According to PET-MAD-S 1.6 (machine-learned potential), a hafnium atom occupying a zirconium lattice site (HfZr) (next to 6 Ge and 4 Si) in ordered Zr<sub>0.5</sub>Ti<sub>0.5</sub>SiGe in P2 (substitution level 1/4) has a substitution energy of 0.19 eV.

At the PBEsol level, a boron atom occupying a silicon lattice site (BSi) (site 1 of 3) in GeSi<sub>5</sub> in I-4m2 (substitution level 1/25) shows a substitution energy of 0.85 eV.

According to PET-OMat-S (machine-learned potential), Sb substituting for Ge (site 5 of 7) in SiGe7 in P3m1 (1 in 28) has a substitution energy of 0.49 eV.

According to revPBE+D3(BJ), Cs substituting for Rb in RbNaH2O2 in Pm (1 in 6) (remark: doubtful: it includes the strain energy of another functional's geometry) has a substitution energy of 0.21 eV.

At the PBE level, a zirconium atom occupying a hafnium lattice site (ZrHf) in 1T-HfSe<sub>2</sub> (substitution level 1/9) (remark: doubtful: it includes the strain energy of another functional's geometry) shows a substitution energy of 0.06 eV.

At the PBEsol level, a cadmium atom occupying an aluminum lattice site (CdAl) (site 1 of 4) in ordered Ga<sub>0.125</sub>Al<sub>0.875</sub>N in Cmmm (substitution level 1/14) shows a substitution energy of 6.65 eV.

According to PBEsol, an indium atom occupying a tungsten lattice site (InW) (site 1 of 2) in WSiC<sub>2</sub> in P3m1 (substitution level 1/8) has a substitution energy of 1.66 eV.

At the MACE-MPA-0 (machine-learned potential) level, an indium atom occupying a germanium lattice site (InGe) in ordered MgSn<sub>0.5</sub>Ge<sub>0.5</sub>O<sub>3</sub> in R3 (substitution level 1/4) shows a substitution energy of 1.73 eV.